* willemite-II Si3N4, uniaxially strained by +2% along [001]: DFT-PBE energy relative to the unstrained cell 2.868 meV/atom, uniaxial stress, positive in tension 4.843 GPa